DFT results

## N substituting for O near the interface of Al<sub>2</sub>O<sub>3</sub> on Al<sub>0.25</sub>Ga<sub>0.75</sub>N(0001), 0.7 Å into the amorphous Al2O3 from interface 1, the Ga face, (0001), of Al0.25Ga0.75N against Al2O3, at a site bonded to 2 Al + 1 Ga
HSE results
remark: one site in one model; the glass itself may hold the carrier; a lower electronic state wasn't relaxed; this method missed its lab check
Fermi level position above the Al<sub>0.25</sub>Ga<sub>0.75</sub>N VBM where the stable charge state changes between +3 and +2: 0.30 eV
CTL (+3/+2) depth below the Al<sub>0.25</sub>Ga<sub>0.75</sub>N CBM: 3.42 eV
Fermi level above the amorphous Al<sub>2</sub>O<sub>3</sub> VBM at which charge states +3 and +2 have equal formation energy: 0.58 eV
separation between the amorphous Al<sub>2</sub>O<sub>3</sub> conduction-band edge and the +3/+2 trap level, E<sub>C</sub> − E<sub>t</sub>: 4.86 eV

## near-interface V_Al, Si<sub>3</sub>N<sub>4</sub> on the polar faces of Al<sub>0.25</sub>Ga<sub>0.75</sub>N, 3.9 Å into the Al0.25Ga0.75N from interface 2, the N face, (000-1), of Al0.25Ga0.75N against Si3N4, at a site bonded to 4 N
r²SCAN results
remark: one site in one model; the same calculation in HSE06 missed its lab check
Fermi level position above the Al<sub>0.25</sub>Ga<sub>0.75</sub>N VBM where the stable charge state changes between +1 and 0: 0.57 eV
Fermi level position above the Al<sub>0.25</sub>Ga<sub>0.75</sub>N VBM where the stable charge state changes between 0 and -1: 1.11 eV

## near-interface V_O, SiO<sub>2</sub> on the polar faces of Al<sub>0.25</sub>Ga<sub>0.75</sub>N, 4.1 Å into the amorphous SiO2 from interface 2, the N face, (000-1), of Al0.25Ga0.75N against SiO2, at a site bonded to 2 Si
TASK results
remark: one site in one model; a metastable level in HSE06; the same calculation in HSE06 missed its lab check
Fermi level position above the Al<sub>0.25</sub>Ga<sub>0.75</sub>N VBM where the stable charge state changes between +2 and +1: 1.04 eV
Fermi level position above the Al<sub>0.25</sub>Ga<sub>0.75</sub>N VBM where the stable charge state changes between +1 and 0: 0.73 eV